Calculated properties

formula, space group, system, functional, remark, result
ZrMoN2, R-3, "neutral Mo vacancy (site 1 of 2), 48-atom cell", DFT (PBEsol), -, D(E) averaged from about 0.4 eV below to about 0.4 eV above E_F 0.333 states/eV per atom
monoclinic ordered Sr₀.₅Ca₀.₅I₂, P2/m, -, rVV10, -, hole effective mass (harmonic mean over directions) 0.624 m₀
YHfSb, -, "slab model of the (100) surface, about 8 Å thick (on the ordered crystal's own axes), with Lu for the outermost Y", hybrid DFT (HSE06), -, D(E) averaged from about 0.2 eV below to about 0.2 eV above E_F 0.744 states/eV per atom
rhombohedral CsScS₂, R3̄m, "Mg(Sc) center, 1 in 7", DFT (r2SCAN), -, lattice parameter along the a axis 3.881 Å; c 23.88 Å; ⟨d⟩ from the doped site to its 6 NNs 2.672 Å; relative change in volume per atom 0.041 %
monoclinic CsAgBiCl₆ (100) surface, C2, 10.7 Å film, DFT (r2SCAN), "doubtful: the average over energy may be far from the value at the Fermi level itself, and can even change the other way", D(E) averaged from about 0.2 eV below to about 0.2 eV above E_F 0.431 states/eV per atom
cubic RhNiCuZn (110) surface, F4̄3m, 4.1 Å film, DFT (PBEsol), -, E_vac − E_F 4.89 eV
orthorhombic Ti₆Co₅Cu, Immm, "Ga(Co) center (site 2 of 3), 1 in 10", DFT (PBEsol), doubtful: it relaxed to a cell whose proportions differ from the given one's by over 8%, D(E) averaged from about 0.4 eV below to about 0.4 eV above E_F 1.121 states/eV per atom; spin polarization near E_F 10.37 %; total spin moment per cell 5.666 μB; largest atomic spin magnetic moment 0.884 μB
cubic Ti₂WNi, Fm3̄m, "Zr(Ti) center, 1 in 16", hybrid DFT (HSE06), -, substitutional energy 0.58 eV
hexagonal Ti₄AlN₃, P6₃/mmc, "B(N) center (site 2 of 2), 4.17% B", DFT (r2SCAN), "doubtful: the moment doesn't fit the electron count, so bands are partly filled on this k-mesh", calculated E_LUMO − E_HOMO 0.000 eV
cubic HfCrRuAl, F4̄3m, -, DFT (r2SCAN), -, calculated largest E_g near the Fermi energy 0.262 eV; calculated E_LUMO − E_HOMO 0.262 eV
cubic TiWMoAl (110) surface, F4̄3m, 4.4 Å film, SOGGA, doubtful: it includes the strain energy of another functional's geometry, surface energy σ 2.47 J/m^2
tetragonal ordered Mg₂Hf₀.₂₅Zr₀.₇₅Pb, I4/mmm, -, PET-MAD-S 1.6 (machine-learned potential), -, S-wave velocity of the polycrystalline material 2.289 km/s; θ_D from elastic constants 268.6 K
orthorhombic BaRu₂Ge₂, Fddd, "Ru(Ge)× center, 30-atom cell, from the pure elements", r2SCAN+SOC, doubtful: it includes the strain energy of another functional's geometry, formation energy E_f 3.49 eV
La2NiCuO6, R-3, "(11-20) surface, 10.9 Å film", hybrid DFT (HSE06), -, calculated energy gap 0.00 eV
rhombohedral VTe₂H, R3m, "Vac(H)× center, 28-atom cell, from the pure elements", r2SCAN+D3(BJ), -, formation energy E_f -0.06 eV
Pt2CuIn4, R-3m, "(10-11) surface, 3.7 Å film", r2SCAN+SOC, doubtful: it includes the strain energy of another functional's geometry, surface energy σ 0.81 J/m^2
SnGeSi2O8, P2/m, "Sb substituting for Sn, 1 in 4", DFT (LDA), -, calculated largest E_g near the Fermi energy 1.677 eV; calculated E_LUMO − E_HOMO 0.000 eV
Ti3Zn3N, Fd-3m, -, DFT (LDA), -, D(E) averaged from about 0.4 eV below to about 0.4 eV above E_F 0.717 states/eV per atom
PtNi2, C2/m, "(100) surface, 15.4 Å film", hybrid DFT (HSE06), doubtful: it includes the strain energy of another functional's geometry, surface energy σ 1.58 J/m^2
AuNiSb, F-43m, "(110) surface, 8.5 Å film", hybrid DFT (HSE06), -, E_vac − E_F 4.75 eV
rhombohedral SrMgAgZn (112̄0) surface, R3m, 4.7 Å film, WC, -, calculated energy gap 0.00 eV
Y3ScPt4Ag4, Cm, -, PET-MAD-S 1.6 (machine-learned potential), -, bulk modulus K 105 GPa
Zr₂NbAg, -, "slab model of the (110) surface, about 7 Å thick, with Li for the outermost Ag", DFT (PBEsol), -, D(E) averaged from about 0.2 eV below to about 0.2 eV above E_F 1.372 states/eV per atom
tetragonal AgHg₂TlS₄, I4̄2m, "Bi(Hg) center, 25% Bi", hybrid DFT (HSE06), -, calculated largest E_g near the Fermi energy 0.661 eV; calculated E_LUMO − E_HOMO 0.000 eV
cubic La₄Ge₃, I4̄3d, "Hᵢ× center, 28-atom cell, La-rich", optB88-vdW, doubtful: it includes the strain energy of another functional's geometry, formation energy E_f -0.27 eV
cubic K₂FeO₆I, Fm3̄m, "Fe(I)× center, 40-atom cell, from the pure elements", DFT (PBEsol), not the ground state, formation energy E_f -0.03 eV
tetragonal EuPtGe₃ (100) surface, I4mm, 6.7 Å film, PBEsol+SOC, -, D(E) averaged from about 0.2 eV below to about 0.2 eV above E_F 1.141 states/eV per atom; largest atomic spin magnetic moment 6.507 μB; maximum absolute local orbital moment 0.490 μB
hexagonal SrAl₂As₂ (112̄0) surface, P6₃/mmc, 6.0 Å film, DFT (LDA), -, E_vac − E_F 4.15 eV
triclinic ordered CuAl₀.₂₅Ga₀.₇₅Se₀.₅Te₁.₅, P1, -, DFT (r2SCAN), -, formation enthalpy -0.39 eV per atom
spinel GeCu₂O₄, I4₁/amd, "Cl(O) center, 1 in 16", BEEF-vdW, "doubtful: the moment doesn't fit the electron count, so bands are partly filled on this k-mesh", total spin moment per cell 0.736 μB; largest atomic spin magnetic moment 0.543 μB
tetragonal Nb₅W₃, P4/mmm, "V(W)× center (site 1 of 2), 32-atom cell, Nb-rich", hybrid DFT (HSE06), doubtful: it includes the strain energy of another functional's geometry, formation energy E_f 2.79 eV
La3IrNi2Zn3, P-62m, "(10-10) surface, 12.3 Å film", hybrid DFT (HSE06), -, E_vac − E_F 2.59 eV